Calculated properties

According to r2SCAN, Ga2O4Pb in Ama2 has a magnetic moment of 0.00 Bohr magnetons per atom.
At the LDA level, HoTiGe in P4/nmm (remark: 4f moments left out) shows a magnetic moment of 0.00 Bohr magnetons per atom.
At the r2SCAN level, O56SnV16Zr7 in R-3 shows a magnetic moment of 0.00 Bohr magnetons per atom.
According to r2SCAN, Ca2Cu6Ge6Tm in Fmmm (remark: 4f moments left out) has a magnetic moment of 0.00 Bohr magnetons per atom.
According to r2SCAN, Ga2GeTe in I-42d has a magnetic moment of 0.00 Bohr magnetons per atom.
According to HSE06, LiO4ScSi in Pnma has a magnetic moment of 0.00 Bohr magnetons per atom.
According to HSE06, KAg2SbS4 in I-42m has a magnetic moment of 0.00 Bohr magnetons per atom.
At the r2SCAN level, Y2ScN3 in P-3m1 shows a magnetic moment of 0.00 Bohr magnetons per atom.
According to r2SCAN, Ag16BiMg7O32 in I-4 has a magnetic moment of 0.00 Bohr magnetons per atom.
At the r2SCAN level, B3TaTi in Cmcm shows a magnetic moment of 0.00 Bohr magnetons per atom.
According to r2SCAN, BN2Na3 in P21/c has a magnetic moment of 0.00 Bohr magnetons per atom.
At the r2SCAN level, CoSi7Zr16 in I422 shows a magnetic moment of 0.00 Bohr magnetons per atom.
At the r2SCAN level, SnZr2 in I4/mmm (remark: the magnetic order is undecided) shows a magnetic moment of 0.00 Bohr magnetons per atom.
According to HSE06, O8Pb5Te in P21/c has a magnetic moment of 0.00 Bohr magnetons per atom.
At the HSE06 level, CeHf3O8 in P-1 shows a magnetic moment of 0.00 Bohr magnetons per atom.
According to r2SCAN, ErSF in P4/nmm (remark: 4f moments left out) has a magnetic moment of 0.00 Bohr magnetons per atom.
According to r²SCANh, Ag8La7O16Sc in P-1 has a magnetic moment of 0.00 Bohr magnetons per atom.
At the r²SCAN+rVV10 level, Ir2Te2Y5 in Cmce (remark: the magnetic order is undecided) shows a magnetic moment of 0.11 Bohr magnetons per atom.
According to r2SCAN, Pd4RbS2 in Cmmm (remark: the magnetic order is undecided) has a magnetic moment of 0.04 Bohr magnetons per atom.
According to HSE06, Pt2In2O7 in Fd-3m has a magnetic moment of 0.00 Bohr magnetons per atom.
According to r²SCAN+rVV10, TlCaBr3 in Pnma has a magnetic moment of 0.00 Bohr magnetons per atom.
According to r²SCAN0, CaO2 in I4/mmm has a magnetic moment of 0.00 Bohr magnetons per atom.
At the r2SCAN level, EuK3O8P2 in P21/m (remark: the magnetic order is undecided) shows a magnetic moment of 0.43 Bohr magnetons per atom.
According to r²SCAN+U, Cu8Al15RhO32 in C2/m has a magnetic moment of 0.00 Bohr magnetons per atom.
According to r2SCAN, Ba2In2Sb3 in C2/m has a magnetic moment of 0.00 Bohr magnetons per atom.
According to r²SCAN+rVV10, As4Mg in P41212 has a magnetic moment of 0.00 Bohr magnetons per atom.
At the vdW-DF-cx level, BaO2Pb in C2/c shows a magnetic moment of 0.00 Bohr magnetons per atom.
At the r2SCAN level, GaTa in P4/mmm shows a magnetic moment of 0.00 Bohr magnetons per atom.
According to r2SCAN, Cr6Ge6Sc in Amm2 has a magnetic moment of 0.00 Bohr magnetons per atom.
According to HSEsol, Ag4CdIn4Te16Zn7 in I-4 has a magnetic moment of 0.00 Bohr magnetons per atom.
At the HSE06 level, BGa3N4 in Cm shows a magnetic moment of 0.00 Bohr magnetons per atom.
According to r²SCAN+rVV10, GeLa5Te4 in I4/m has a magnetic moment of 0.00 Bohr magnetons per atom.